Computed values

Formula & Symmetry & Case & Method & Remark & Result \\
\hline
Nb$_{4}$N$_{3}$ & I4/mmm & Bi dissolved, chemical-potential range limited by precipitation of the pure elements or by vacancies forming spontaneously, without other compounds as competing phases & optB86b-vdW on r²SCAN geometries & the same calculation in r2SCAN missed its lab check; this route is in doubt & equilibrium activation energy of diffusion by Nb vacancies, from its most stable site (Nb-rich) 5.04 eV; equilibrium activation energy of diffusion by Nb vacancies, from its most stable site (N-rich) 3.03 eV \\
α-quartz SiO2 & P3221 & Mg on Si's site next to S on O's site, charge +1, spin 1/2, about C1 symmetry, nucleus: Mg with 4 O at 1.84 to 2.16 Å, part of the defect, 3.45 Å from the atom with the most spin & r²SCAN on HSE06 geometries & this charge is never the stable one & quadrupole coupling eQVzz/h of ²⁵Mg 21.1 MHz; net spin on the atom (in its Voronoi cell) 0.000 electrons \\